Computed values

LiNbF₆ (lithium hexafluoroniobate) [R3̄, no. 148]; r2SCAN+rVV10; computed E_gap: 6.1 eV
Sr₈H₈I₅Br₃ [Pm, no. 6]; G0W0 with spin-orbit coupling; computed E_gap: 5.3 eV
TlTaF₆ [R3̄, no. 148]; HSE06; computed E_gap: 6.3 eV
CaCO₃ (calcium carbonate) [P2₁, no. 4]; HSE06; computed E_gap: 7.0 eV